According to r²SCAN, Na2Rh2NpS6 in #12 has a mean Na Bader volume of 9.6 Å^3, a mean Rh Bader volume of 14.1 Å^3, a mean Np Bader volume of 18.6 Å^3 and a mean S Bader volume of 26.6 Å^3.

According to r²SCAN, HfNbC2 in P4/mmm has a mean Hf Bader volume of 10.7 Å^3, a mean Nb Bader volume of 11.2 Å^3 and a mean C Bader volume of 12.7 Å^3.

According to r²SCAN, IrAu4Zn5 in #123 has a mean Ir Bader volume of 18.4 Å^3, a mean Au Bader volume of 19.7 Å^3 and a mean Zn Bader volume of 10.9 Å^3.

According to r²SCAN, La3Pt8Al in R3m has a mean La Bader volume of 19.7 Å^3, a mean Pt Bader volume of 20.4 Å^3 and a mean Al Bader volume of 13.7 Å^3.